Computed values

Within DFT-PBEsol, zinc-blende ZnS (F-43m) (at 2.5 GPa) is found to have a hole mass (harmonic mean over directions) of 0.358 m_e, a shear modulus (Hill average) of 34.18 GPa, a Young's modulus (Hill average) of 91.13 GPa, an elastic constant C11 of 118.0 GPa and an elastic constant C12 of 77.51 GPa. Measurements on ZnS (F-43m) at ambient pressure find a Young's modulus of 73.8 GPa (multispectral grade, hot isostatically pressed). Measurements on ZnS (cubic (-43m), F-43m) at ambient pressure find a C11 of 99.8 GPa (single crystal). Measurements on ZnS (cubic, F-43m) at ambient pressure find a shear modulus of 31.5 GPa and a C12 of 65 GPa (single crystal). Measurements on ZnS (zincblende, F-43m) at ambient pressure find a hole mass of 0.59 m_e (300 K).
Within MS2, Zn$_{2}$MgO$_{3}$ (I$\bar{4}$m2) is found to have a hole mass (harmonic mean over directions) of 0.703 m_e.
GaYN$_{2}$ (P$\bar{4}$m2) (-3% biaxial strain parallel to (001)) was studied in DFT-PBEsol, where its hole mass (harmonic mean over directions) equals 1.305 m_e, its shear modulus (Hill average) equals 20.51 GPa, its Young's modulus (Hill average) equals 58.87 GPa, its elastic constant C11 equals 255.9 GPa and its elastic constant C12 equals 62.30 GPa.
ZnO (F$\bar{4}$3m) was studied in DFT-PBEsol, where its hole mass (harmonic mean over directions) equals 0.346 m_e, its shear modulus (Hill average) equals 38.82 GPa, its Young's modulus (Hill average) equals 107.0 GPa, its elastic constant C11 equals 171.9 GPa and its elastic constant C12 equals 134.4 GPa. In experiments on ZnO (P63mc), the shear modulus is 45.5 GPa (298 K, isotropic average from single-crystal elastic constants) and the Young's modulus is 123 GPa (298 K, isotropic average from single-crystal elastic constants). In experiments on ZnO (wurtzite, P63mc), the hole mass is 0.59 m_e (single value).
Within DFT-r2SCAN, macedonite (TiPbO$_{3}$) (-1% biaxial strain parallel to (001)) is found to have a hole mass (harmonic mean over directions) of 0.516 m_e, an energy relative to the unstrained cell of 0.919 meV/atom and a mean in-plane stress, positive in tension of -1.100 GPa.
InScAl2N4 (R-3m) was studied in DFT-PBEsol, where its hole mass (harmonic mean over directions) equals 0.684 m_e, its shear modulus (Hill average) equals 148.0 GPa, its Young's modulus (Hill average) equals 363.8 GPa, its elastic constant C11 equals 443.7 GPa and its elastic constant C12 equals 129.9 GPa.
Within RPBE, GeSiO$_{4}$ (I$\bar{4}$) (remark: doubtful) is found to have a hole mass (harmonic mean over directions) of 5.590 m_e.
Within mBJ, cubic ZnSe is found to have a hole mass (harmonic mean over directions) of 0.398 m_e. Experimentally, ZnSe (F-43m) has a hole mass of 0.6 m_e (zincblende, 300 K).
InAlN2 (R-3m) (+2.25% shear strain between [1-100] and [0001]) was studied in DFT-PBEsol (remark: doubtful), where its hole mass (harmonic mean over directions) equals 0.681 m_e.
Within DFT-PBE, CdMgSe$_{2}$ (P3m1) is found to have a hole mass (harmonic mean over directions) of 0.353 m_e.
CsO (P6$_{3}$/mmc) was studied in GLLB-SC (remark: doubtful), where its hole mass (harmonic mean over directions) equals 2.422 m_e.
Within DFT-r2SCAN, zinc-blende CdTe (under biaxial strain of +3.6% in the (001) plane, other dimensions fixed) is found to have a hole mass (harmonic mean over directions) of 0.186 m_e, an energy relative to the unstrained cell of 21.18 meV/atom and a mean in-plane stress, positive in tension of 2.664 GPa. As measured, unstrained CdTe (F-43m) has a hole mass of 0.72 m_e.